DFT results

Calculations on TaW(1 0 0) surface [P-1, No. 2] (film 10.5 angstroms in thickness) with HSE06 yield an electron work function of 3.90 eV. With r2SCAN, we obtain for Y5Sn3(1 0 1) surface [I4/mcm, No. 140] (film 13.5 angstroms in thickness) an electron work function of 3.33 eV. Calculations on Ba2TaAs3(1 0 0) surface [Cmcm, No. 63] (film 12.8 angstroms in thickness) with PBEsol yield an electron work function of 2.30 eV. With HSE06, we obtain for Cu2Al(10-10) surface [P-3m1, No. 164] (film 14.2 angstroms in thickness) (remark: doubtful: the cells may differ in a second way, such as a distortion that only some of them made, so their differences needn't come from the stated change) an electron work function of 4.26 eV. With rev-vdW-DF2, we obtain for a sheet of ZrSnS3Se [Cm] (1 layer) (remark: doubtful) an electron work function of 6.37 eV. With optB88-vdW, we obtain for eta-AuSn4(0 0 1) surface [Ccce, No. 68] (film 6.5 angstroms in thickness) an electron work function of 4.16 eV. With PBEsol, we obtain for the (101) surface of RhCo2Ni2Al5 [P4/mmm] (11.2 Å film) an electron work function of 4.27 eV. Calculations on Sr2MgZnBi4(1 0 0) surface [I-4m2, No. 119] (film 11.4 angstroms in thickness) with PBEsol yield an electron work function of 3.85 eV. With PBEsol, we obtain for Nb2Mo(0 0 1) surface [I4/mmm, No. 139] (film 9.7 angstroms in thickness) an electron work function of 3.86 eV. Calculations on a (010) thin film of Ni5Al (approximately 11 Å thick, {110} in cubic notation, with cobalt replacing the outermost nickel) with HSE06 (remark: doubtful) yield an electron work function of 4.27 eV. With HISS, we obtain for BaNi2Si(11-20) surface [R-3m, No. 166] (film 12.0 angstroms in thickness) an electron work function of 2.62 eV. With r2SCAN, we obtain for a 2D form of Si2Te [Cmcm, No. 63] (3-layer stack) an electron work function of 4.11 eV. With mBEEF, we obtain for TiNb2Mn3(1 1 0) surface [P4/mmm, No. 123] (film 6.4 angstroms in thickness) (remark: doubtful) an electron work function of 4.48 eV. With WC, we obtain for the (10-10) surface of SrAu2In [P63/mmc] (4.1 Å film) an electron work function of 2.92 eV. With HLE17, we obtain for ZrIrPdAl(1 1 0) surface [F-43m, No. 216] (film 6.7 angstroms in thickness) an electron work function of 4.42 eV. Calculations on the (100) surface of HfPd5Cu2 [I4/mmm] (6.0 Å film) with PBEsol yield an electron work function of 4.82 eV. Calculations on the (0001) surface of C40 NbSi2 [P6222] (11.0 Å film) with r2SCAN yield an electron work function of 4.06 eV. Experimentally, NbSi2 (P6222) has a work function of 4.34 eV. Calculations on In substituting for Pt (next to 3 Se and 3 Te) in a sheet of Pt3Se4Te2 (1 in 9) with HSE06 (remark: doubtful) yield an electron work function of 4.98 eV. Calculations on BaSr2Ag6(10-10) surface [P6/mmm, No. 191] (film 14.2 angstroms in thickness) with LDA yield an electron work function of 3.18 eV. Calculations on cubic Zr2C(0 0 1) surface (film 9.3 angstroms in thickness) with PBEsol yield an electron work function of 3.55 eV. With PBEsol, we obtain for MgWRh2(1 1 0) surface [P4/mmm, No. 123] (film 6.1 angstroms in thickness) an electron work function of 4.46 eV. Calculations on Ba3Au3Ag2(0 1 0) surface [Cmcm, No. 63] (film 11.6 angstroms in thickness) with LDA yield an electron work function of 1.63 eV. With PBEsol, we obtain for YAgAl4Ge2(10-10) surface [R-3m, No. 166] (film 4.9 angstroms in thickness) an electron work function of 4.61 eV. Calculations on Ta2CN(11-20) surface [P3m1, No. 156] (film 8.1 angstroms in thickness) with LDA yield an electron work function of 4.25 eV.